Computed values

Within r2SCAN, the point defect Ir_Pt (site 2 of 2) in D022 Pt3V (1 in 24) is found to have a lattice constant a of 3.865 Å, a lattice constant c of 7.866 Å, a mean distance from the doped site to its 12 nearest neighbours of 2.729 Å and a change in volume per atom of -0.246 %.

Within HISS, Ta2NbW5 in P2/m is found to have a density of states within about 0.4 eV of the Fermi level of 0.531 states/eV per atom.